r2SCAN on r2SCAN+rVV10 geometries run on vitreous InGaZnO4, one Ne atom (remark: not checked against measurements; a learned potential made the glass) finished: solution energy at the lowest site (from the free gas, negative if bound, median over 5 cells) = 0.62 eV